r²SCAN run on InGa2Sb3 [I-4m2], external pressure of 1 GPa finished: wavenumber of the lowest-lying optical phonon at the Brillouin zone centre (negative if imaginary) = 51.44 cm⁻¹, average κ_L at 300 K = 14.52 W/(m K), phonon thermal conductivity κ_ph in the plane normal to c at 300 K = 15.89 W/(m K), direction-averaged lattice contribution to the thermal conductivity at 300 K with every element isotopically pure = 14.70 W/(m K)